Calculated properties

Calculations on U₂(PO₄)₃ in Cc with r2SCAN+U yield a mean atoms-in-molecules (AIM) charge on U of 2.95 e, a mean atoms-in-molecules (AIM) charge on P of 3.90 e and a mean atoms-in-molecules (AIM) charge on O of -1.47 e.

Calculations on BaLa₄Au₅ in P4/mmm with r2SCAN yield a mean atoms-in-molecules (AIM) charge on Ba of 1.19 e, a mean atoms-in-molecules (AIM) charge on La of 1.51 e and a mean atoms-in-molecules (AIM) charge on Au of -1.45 e.

With r2SCAN+rVV10, we obtain for Am₃Bi in P6₃/mmc a mean atoms-in-molecules (AIM) charge on Am of 0.49 e and a mean atoms-in-molecules (AIM) charge on Bi of -1.48 e.

Calculations on Pd₆AgAu₃ in P2₁/m with r2SCAN yield a mean atoms-in-molecules (AIM) charge on Pd of 0.03 e, a mean atoms-in-molecules (AIM) charge on Ag of 0.18 e and a mean atoms-in-molecules (AIM) charge on Au of -0.13 e.

Calculations on PdSbAs₂ in C2/m with r2SCAN yield a mean atoms-in-molecules (AIM) charge on Pd of -0.30 e, a mean atoms-in-molecules (AIM) charge on Sb of 0.47 e and a mean atoms-in-molecules (AIM) charge on As of -0.09 e.

With r2SCAN, we obtain for La₄AuGe in Pnma a mean atoms-in-molecules (AIM) charge on La of 1.01 e, a mean atoms-in-molecules (AIM) charge on Au of -2.12 e and a mean atoms-in-molecules (AIM) charge on Ge of -1.91 e.

Calculations on GdNiO₃ in Pnma with r2SCAN+U yield a mean atoms-in-molecules (AIM) charge on Gd of 2.18 e, a mean atoms-in-molecules (AIM) charge on Ni of 1.43 e and a mean atoms-in-molecules (AIM) charge on O of -1.20 e.

With r2SCAN, we obtain for La₂MgNi₃As₄ in P4̄m2 a mean atoms-in-molecules (AIM) charge on La of 1.56 e, a mean atoms-in-molecules (AIM) charge on Mg of 1.60 e, a mean atoms-in-molecules (AIM) charge on Ni of -0.20 e and a mean atoms-in-molecules (AIM) charge on As of -1.03 e.